DFT results

MnNiSi2 (P21/m) (double counting: fixed, bands: r2scan, kelvin: 600) was studied in r²SCAN+DMFT at 600 K with a fixed double counting, where its relative change in resistivity for a tenfold reduction in the assumed scattering rate equals 56 %. Th6Mn23-type Lu6Fe23 (Fm-3m) (j: 1.2, double counting: fixed, bands: r2scan, kelvin: 600) was studied in r²SCAN+DMFT at 600 K with J = 1.2 eV and a fixed double counting, where its relative change in resistivity for a tenfold reduction in the assumed scattering rate equals 1 %, its S²σ (paramagnetic, DMFT, T = 600 K) equals 0.0 μW/(cm K²) and its electronic thermal conductivity κe in the paramagnetic state at 600 K from DMFT equals 10.0 W/m·K. Fe3Co4Ge (P4/mmm) was studied in r²SCAN+DMFT at 600 K with a fixed double counting, where its relative change in resistivity for a tenfold reduction in the assumed scattering rate equals 6 %, its S²σ (paramagnetic, DMFT, T = 600 K) equals 1.7 μW/(cm K²) and its electronic thermal conductivity κe in the paramagnetic state at 600 K from DMFT equals 11.6 W/m·K. Fe5Ag4 (I4/mmm) was studied in r²SCAN+DMFT at 600 K with a fixed double counting, where its relative change in resistivity for a tenfold reduction in the assumed scattering rate equals 3 %, its S²σ (paramagnetic, DMFT, T = 600 K) equals 0.0 μW/(cm K²) and its electronic thermal conductivity κe in the paramagnetic state at 600 K from DMFT equals 11.1 W/m·K.